{"formula": "HfO2", "sg": "Pca2_1, no. 29", "case": "O_i-O_i pair, charge +1, spin 1/2, about C1 symmetry, nucleus: O with 3 Hf at 2.07 to 2.16 Å, 2.63 Å from the atom with the most spin", "xc": "HSE06", "remark": "this charge is never the stable one; the electron may be partly the host's own", "oxygen-17 hyperfine interaction tensor eigenvalue closest to zero [MHz]": -1.75, "intermediate-magnitude principal value of the ¹⁷O hyperfine tensor [MHz]": -1.83, "largest-magnitude principal value of the ¹⁷O hyperfine tensor [MHz]": -12.1, "A_iso^core(¹⁷O) [MHz]": 2.62}